Calculated properties

Formula & Symmetry & Case & Functional & Remark & Result \\
\hline
TiVGe & P4/nmm & - & r2SCAN+SOC & - & N(E) within ~0.4 eV of E_F 0.567 states/eV per atom \\
RhSbS & P213 & chlorine incorporated on the sulfur sublattice, 12.5% Cl substitution & HSE06 & - & calculated largest eigenvalue gap in the neighborhood of the Fermi level 1.140 eV; calculated energy gap between occupied and unoccupied states 0.000 eV \\
CuGePSe & R3m & neutral germanium vacancy, supercell size: 28 atoms & HSE06 & - & N(E) within ~0.4 eV of E_F 0.319 states/eV per atom \\
In3Ga3N4As2 & Cm & neutral indium vacancy (next to 1 N), relative to the pure elements, supercell of 36 atoms & HSE06 & doubtful: it includes the strain energy of another functional's geometry & formation energy E_f 0.3 eV \\
CaMgSb & I4/mmm & - & HSE12s & - & N(E) within ~0.4 eV of E_F 0.169 states/eV per atom \\
(100)-oriented Sc2ZrIn surface & I4/mmm & 10.9 Å thin film & LDA & - & N(E) within ~0.2 eV of E_F 1.647 states/eV per atom \\
GeBi3O7 & C2221 & - & PBEsol & - & mean atomic volume 14 Å³/atom \\
Cd6SeTe5 & P3m1 & - & MS1 & - & calculated largest eigenvalue gap in the neighborhood of the Fermi level 0.704 eV; calculated energy gap between occupied and unoccupied states 0.704 eV \\
(100)-oriented YZn2Ga2 surface & I4/mmm & 6.1 Å thin film & r2SCAN & - & ⟨d_NN⟩ 2.667 Å; geometric slab thickness excluding atomic radii 4.587 Å; minimum interatomic distance 2.453 Å \\
Rh2Pt7 & P-31m & - & PBEsol & without LO-TO splitting & highest optical phonon frequency at Γ 200 cm⁻¹ \\
(100)-oriented MgHg4Se5 surface & I-4m2 & 6.5 Å thin film & r2SCAN & - & ionization energy 5.4 eV \\
ZrGa2-type TiAl2 & - & cobalt incorporated on the aluminum sublattice (site 3 of 3), sublattice concentration 1/24 & SevenNet-0 (machine-learned potential) & - & substitutional energy 0.1 eV \\